DFT results

Formula	Symmetry	Case	Functional	Remark	Result
CaY4Rh5	P4/mmm	(110) surface, 9.6 Å film	optB88-vdW	-	density of electronic states g(E) within roughly 0.2 eV on either side of the Fermi level 0.657 states/eV per atom
(110) CaY2Au2CuIn3 surface	Amm2	7.1 Å thick film	HISS	doubtful	density of electronic states g(E) within roughly 0.2 eV on either side of the Fermi level 0.418 states/eV per atom
(110) Heusler MgPd2Sb surface	-	11.4 Å thick film	r2SCAN+SOC	-	density of electronic states g(E) within roughly 0.2 eV on either side of the Fermi level 0.362 states/eV per atom
(001) TiTaSb surface	I4/mmm	7.1 Å thick film	BEEF-vdW	-	density of electronic states g(E) within roughly 0.2 eV on either side of the Fermi level 0.737 states/eV per atom
(010) Sc6Sb5Se surface	C2/m	18.3 Å thick film	PBEsol	-	density of electronic states g(E) within roughly 0.2 eV on either side of the Fermi level 0.402 states/eV per atom
(001) Bi3Te2Se2 surface	C2/m	14.8 Å thick film	r²SCAN	-	density of electronic states g(E) within roughly 0.2 eV on either side of the Fermi level 0.366 states/eV per atom
Nb2W5	R-3m	(0001) surface, 12.9 Å film	HSE06	-	density of electronic states g(E) within roughly 0.2 eV on either side of the Fermi level 0.526 states/eV per atom
SnMoS3Se	C2/m	two-dimensional crystal, 2 ML	HISS	-	density of electronic states g(E) within roughly 0.2 eV on either side of the Fermi level 0.212 states/eV per atom
Pt8Ni	I4/mmm	(100) surface, 8.2 Å film	PBEsol	-	density of electronic states g(E) within roughly 0.2 eV on either side of the Fermi level 1.899 states/eV per atom; degree of spin polarisation around E_F -19.61 %; maximum local spin moment 0.756 μB
Pd2Ni3	R-3m	-	r2SCAN+rVV10	-	density of electronic states g(E) within roughly 0.2 eV on either side of the Fermi level 1.201 states/eV per atom; degree of spin polarisation around E_F -69.76 %; maximum local spin moment 0.893 μB
Sc2CoAl4Ge2	I4/mmm	-	HSE06	-	density of electronic states g(E) within roughly 0.2 eV on either side of the Fermi level 0.192 states/eV per atom
(101) VMo4Si3 surface	I4/mcm	10.7 Å thick film	r2SCAN+SOC	-	density of electronic states g(E) within roughly 0.2 eV on either side of the Fermi level 0.765 states/eV per atom
YMn4Si2	Cmmm	-	r2SCAN-L	-	density of electronic states g(E) within roughly 0.2 eV on either side of the Fermi level 0.642 states/eV per atom
SrPd2P4	-	slab model of the (100) surface, ~10 Å thick, indexed on the ordered crystal's axes, outermost P replaced by Sb	vdW-DF-cx	doubtful	density of electronic states g(E) within roughly 0.2 eV on either side of the Fermi level 0.167 states/eV per atom
(101) Ti2V2Mn surface	I4/mmm	11.8 Å thick film	PBEsol	-	density of electronic states g(E) within roughly 0.2 eV on either side of the Fermi level 1.324 states/eV per atom
FeRh2Pt	I-4m2	(100) surface, 3.8 Å film	PBEsol+SOC	-	density of electronic states g(E) within roughly 0.2 eV on either side of the Fermi level 1.607 states/eV per atom; maximum local spin moment 3.089 μB; maximum absolute local orbital moment 0.070 μB
(001) VNiGe surface	P21/m	13.4 Å thick film	r²SCAN	-	density of electronic states g(E) within roughly 0.2 eV on either side of the Fermi level 0.730 states/eV per atom
Y5Pd4In	P4/mmm	-	HSE06	-	density of electronic states g(E) within roughly 0.2 eV on either side of the Fermi level 0.472 states/eV per atom
(010) Hf2Nb2CN2 surface	Imm2	11.1 Å thick film	HSE06	-	density of electronic states g(E) within roughly 0.2 eV on either side of the Fermi level 0.269 states/eV per atom
(100) Hf6MoAl surface	I4/mmm	11.3 Å thick film	HSE06	-	density of electronic states g(E) within roughly 0.2 eV on either side of the Fermi level 0.641 states/eV per atom
(101) HfTa4Nb5 surface	P4/mmm	6.4 Å thick film	PBEsol	-	density of electronic states g(E) within roughly 0.2 eV on either side of the Fermi level 1.251 states/eV per atom
TiRh2Al	I4/mmm	-	PBEsol	-	density of electronic states g(E) within roughly 0.2 eV on either side of the Fermi level 0.349 states/eV per atom; average band velocity magnitude at E_F 5.149 10⁵ m/s; G_H 98.13 GPa; polycrystalline Young's modulus (Hill) 255.7 GPa; elastic modulus C11 315.9 GPa; elastic modulus C12 160.2 GPa
(110) AgAuSn surface	F-43m	6.8 Å thick film	mBEEF	-	density of electronic states g(E) within roughly 0.2 eV on either side of the Fermi level 0.447 states/eV per atom
MgY3Ir2	P4/mmm	(110) surface, 9.8 Å film	PBEsol	-	density of electronic states g(E) within roughly 0.2 eV on either side of the Fermi level 0.709 states/eV per atom
RhIn2	P-62m	-	HSE06	-	density of electronic states g(E) within roughly 0.2 eV on either side of the Fermi level 0.228 states/eV per atom
Fe7Ni2	-	(0001) film, about 7 Å thick ({111} on the underlying cubic axes), with Mn for the outermost Fe	LDA	-	density of electronic states g(E) within roughly 0.2 eV on either side of the Fermi level 1.736 states/eV per atom; degree of spin polarisation around E_F -34.42 %; maximum local spin moment 3.672 μB
LaNi2Ga	P63/mmc	-	r2SCAN+rVV10	-	density of electronic states g(E) within roughly 0.2 eV on either side of the Fermi level 0.694 states/eV per atom
HfTiSe2Te2	Cm	two-dimensional crystal, 3 ML	r2SCAN+D3(BJ)	-	density of electronic states g(E) within roughly 0.2 eV on either side of the Fermi level 0.208 states/eV per atom
Ir2In5	-	slab model of the (001) surface, thickness ≈ 11 Å, Ga substituted for the outermost In	HSE06	-	density of electronic states g(E) within roughly 0.2 eV on either side of the Fermi level 0.312 states/eV per atom
Rh4CoNi4	I4/mmm	-	PBEsol	doubtful	density of electronic states g(E) within roughly 0.2 eV on either side of the Fermi level 2.233 states/eV per atom; degree of spin polarisation around E_F -7.21 %
MgTi2Ir2	-	(101) film, about 11 Å thick (on the ordered crystal's own axes)	r²SCAN	-	density of electronic states g(E) within roughly 0.2 eV on either side of the Fermi level 0.676 states/eV per atom
MoAlN2	P3m1	(11-20) surface, 4.5 Å film	r2SCAN+SOC	-	density of electronic states g(E) within roughly 0.2 eV on either side of the Fermi level 0.260 states/eV per atom